LAK gives AlN (R3m) (remark: doubtful: it includes the strain energy of another functional's geometry) a formation energy of -1.60 eV/atom. As measured, AlN (P63mc) has a formation enthalpy of -76.5 kcal/mol (298 K).

rSCAN gives AlLaSn (P4/nmm) (remark: doubtful: it includes the strain energy of another functional's geometry) a formation energy of -0.49 eV/atom.

rMS-RPBEl gives Ba2HfTaO6 (P4/mmm) (remark: doubtful: it includes the strain energy of another functional's geometry) a formation energy of -2.95 eV/atom.

r²SCAN+SOC gives Mg₂Zn₄S₅Te (P3) a formation energy of -1.12 eV/atom.

GGA-PBEsol gives YVO₄ (P4/nbm) a formation energy of -3.05 eV/atom.

HSE predicts that Y2HfP3 (P-3m1) has a formation energy of -1.72 eV/atom.

LDA gives KNaTeCl₆ (P312) (remark: doubtful: it includes the strain energy of another functional's geometry) a formation energy of -1.35 eV/atom.

optB88-vdW gives MgY₂ScN (P4/mmm) (remark: doubtful: it includes the strain energy of another functional's geometry) a formation energy of -0.89 eV/atom.